compound; case; theory; remark; result
SiH₂Cl(a) → SiH₂(a) + Cl(a) on the Si-terminated (110) face of Mo₅Si₃; -; rev-vdW-DF2; this method missed its lab check; activation energy (Ea) relative to the adsorbed reactant state 0.91 eV
hfac ligand loss from Ru(hfac)(CO)* to give Ru(CO)* and hfac* on Ru(0001); hfac: hexafluoroacetylacetonate; r2SCAN+rVV10//rev-vdW-DF2; "the same calculation in rev-vdW-DF2 missed its lab check; the saddle has no imaginary mode on a rigid slab"; activation energy (Ea) relative to the adsorbed reactant state 0.71 eV
the reaction Mo(N(CH3)2)N* → Mo(N(CH3)2)* + N* on Mo/N-terminated β-Mo2N(001); -; rev-vdW-DF2; this method missed its lab check; activation energy (Ea) relative to the adsorbed reactant state 1.20 eV
reaction MoO(Cp)* → MoO* + (Cp)* on Mo(110); -; r2SCAN+rVV10//rev-vdW-DF2; the same calculation in rev-vdW-DF2 missed its lab check; activation energy (Ea) relative to the adsorbed reactant state 0.96 eV
BI(a) → B(a) + I(a) dissociation step on the Cu(111) facet; -; RPBE//rev-vdW-DF2; -; activation energy (Ea) relative to the adsorbed reactant state 0.99 eV
reaction Ni(tmeda)Cl2* → Ni(CH3N(CH2)CH2CH2N(CH3)CH3)Cl2* + H* on Al/Ni-terminated NiAl(110); tmeda: tetramethylethylenediamine; r2SCAN+rVV10//rev-vdW-DF2; "the same calculation in rev-vdW-DF2 missed its lab check; may be bound too weakly, as this method favours another spin; the barrier may be too low, as DFT didn't follow the whole path"; "activation energy (Ea) relative to the adsorbed reactant state 1.31 eV; Ea,app (from the gas-phase reactant) -0.14 eV"
the reaction Ti(N(CH3)2)4* → Ti(N(CH3)2)3* + N(CH3)2* on Si-terminated C54-TiSi2(111) precovered with 8.8 Si per nm²; 1.82 nm² cell; rev-vdW-DF2; "this method missed its lab check on clean surfaces' barriers; the barrier may be far too high, as the path may not begin at the reactant's lowest pose; the search may have missed a lower arrangement of the layer; DFT didn't follow the whole path"; "activation energy (Ea) relative to the adsorbed reactant state 0.84 eV; Ea,app (from the gas-phase reactant) -0.83 eV"
AlH₂(N(CH₃)₃)(a) → AlH₂(a) + N(CH₃)₃(a) on mixed Al/Ir-terminated IrAl (110); -; optB88-vdW//rev-vdW-DF2; "the same calculation in rev-vdW-DF2 missed its lab check; a bond is so stretched that an adsorbate may be little more than its pieces; only an estimate, as no saddle converged"; activation energy (Ea) relative to the adsorbed reactant state 0.85 eV